Simulation summary

We ran DFT (PBEsol) on the (101) surface of Sr₃Ti₂O₆ (I4/mmm, No. 139) (11.5 Å thick layer) and found that its electron work function is 1.82 eV. We ran DFT (LDA) on the (110) surface of Sc₆S₅ (C2/m, No. 12) (5.2 Å thick layer) and found that its density of states within about 0.2 eV of the Fermi energy is 0.928 states/eV per atom. When Rb₄ThSe₄ (P1̄, No. 2) is calculated with DFT (PBEsol), the atomic volume is 39.2 Å3/atom. We ran PBEsol+DMFT on Mn substituting for W in D019 WIr3 (P63/mmc) (25% Mn) and found that its long-time d-shell moment in the paramagnet (maximum over sites) is 3.248 Bohr magnetons and its highest instantaneous on-site magnetic moment of the d electrons is 3.519 Bohr magnetons. When Na₁₀CuAgAs₄ (P2/m, No. 10) is calculated with WC, the average electron effective mass is 0.13 m_0. We ran DFT (r2SCAN) on the (010) surface of TiSi₂C₃ (Imm2, No. 44) (9.6 Å thick layer) and found that its electron affinity χ is 5.28 eV. We ran DFT (r2SCAN) on the (0001) surface of VAu₃ (P6₃/mmc, No. 194) (9.2 Å thick layer) (remark: not the ground state) and found that its total magnetic moment per atom is 0.80 μ_B/atom. When an isolated sheet of SnAt₂ (P6₃mc, No. 186) (number of layers: 1) is calculated with r2SCAN+rVV10, the directional harmonic mean hole mass ⟨1/mh*⟩⁻¹ is 0.742 m_0. When LaGa₃Al₄O₁₂ (Cm, No. 8) is calculated with MACE-MPA-0+D3(BJ) (machine-learned potential), the atomic volume is 11.6 Å3/atom. When a neutral Mg interstitial (Mgᵢ) in Mg₄Au₂In (R3̄m, No. 166) (pure-element reservoirs, 28-atom supercell) is calculated with revTPSS (remark: doubtful: it includes the strain energy of another functional's geometry), the ΔEf is -0.14 eV. We ran DFT (r2SCAN) on the (101̄0) surface of TiPdAl (P6₃/mmc, No. 194) (7.7 Å thick layer) and found that its E_surf is 2.04 J m-2. When a Zn-for-Al substitution (ZnAl) (site 1 of 4) in Al₇PSb₆ (I4̄m2, No. 119) (substitution level 1/14) is calculated with B3PW91, the calculated largest energy gap near the Fermi level is 1.075 eV and the calculated occupied-unoccupied gap is 0.000 eV. We ran DFT (r2SCAN) on Ta2RuFe3 (P63/mmc) and found that its density of states within about 0.4 eV of the Fermi energy is 0.973 states/eV per atom, its spin polarisation in the vicinity of the Fermi level is 4.33 % and its largest on-site spin moment is 2.530 Bohr magnetons. We ran optB86b-vdW on the (010) surface of lithium azide (LiN₃) (8.2 Å thick layer) and found that its IP is 5.95 eV. We ran hybrid DFT (HSE06) on a neutral O vacancy (VO) (site 2 of 3) in SnGe₃O₈ (C2/m, No. 12) (pure-element reservoirs, 36-atom supercell) and found that its ΔEf is 4.05 eV. We ran r2SCAN+rVV10+SOC on a Cl-for-Se substitution (ClSe) (site 4 of 4) in KLaGeSe₄ (P2₁, No. 4) (substitution level 1/16) and found that its calculated largest energy gap near the Fermi level is 1.373 eV and its calculated occupied-unoccupied gap is 0.000 eV. When Ta4CrC4 (I4/m) is calculated with DFT (PBEsol), the density of states within about 0.4 eV of the Fermi energy is 0.359 states/eV per atom. We ran PET-MAD-S 1.6+D3(BJ) (machine-learned potential) on the (112̄0) surface of MgCdSTe (R3m, No. 160) (4.3 Å thick layer) and found that its E_surf is 0.39 J m-2. When the (110) surface of PtNi₄ (I4/m, No. 87) (4.0 Å thick layer) is calculated with DFT (r2SCAN), the E_surf is 2.50 J m-2. When the (110) surface of V₅Sb₄ (I4/m, No. 87) (6.9 Å thick layer) is calculated with r2SCAN+D3(BJ)+SOC (remark: doubtful: it includes the strain energy of another functional's geometry), the E_surf is 0.82 J m-2. We ran MACE-MPA-0 (machine-learned potential) on Mn₃NiSn₈ (P422, No. 89) (remark: not the ground state) and found that its modulus of rigidity (Hill average) is 34.05 GPa, its VRH Young's modulus is 84.98 GPa, its frequency of the highest optical mode at Γ in the computed cell is 171.9 cm^-1, its ν (Hill average) is 0.248, its longitudinal wave velocity of the polycrystalline aggregate is 3.550 km/s and its S-wave velocity of the polycrystalline material is 2.056 km/s. We ran DFT (LDA) on Hf₂MoO₆ (C2/m, No. 12) (remark: doubtful: it includes the strain energy of another functional's geometry) and found that its ΔHf is -3.25 eV atom⁻¹. When a neutral Se vacancy (VSe) (site 2 of 3) in Cd₅ZnSe₃Te₃ (P3m1, No. 156) (pure-element reservoirs, 36-atom supercell) is calculated with DFT (r2SCAN), the ΔEf is 3.53 eV. When the (110) surface of Rb₂NaNiF₆ (Fm3̄m, No. 225) (11.8 Å thick layer) is calculated with HSEsol (remark: doubtful: this k-mesh is coarse for a metal), the IP is 7.74 eV.